1. trigonal zinc tin arsenide in P3m1, #156, (11-20) slab, 8.4 Å thick: HSEsol electron affinity 4.39 eV
2. trigonal AuCuSb2 in P-3m1, #164, (10-10) slab, 7.5 Å thick: GGA-PBE surface energy 0.29 J/m²